Computed values

We ran rev-vdW-DF2 on the band of the rock of CH3 bonded to Si (the higher in wavenumber of 2 such; 3 modes per cell) at the reacting site after the step O-H* + SiMe3(NMe2) → O-SiMe3* + HNMe2 on hydroxylated m-HfO2(-111) with 2.3 terminal and 2.3 bridging OH groups per nm² (1.3 nm² per periodic cell) (remark: such values missed their lab check in r2SCAN+rVV10; the product may have lower forms) and found that its harmonic freq. (intensity-weighted avg.) is 828 1/cm.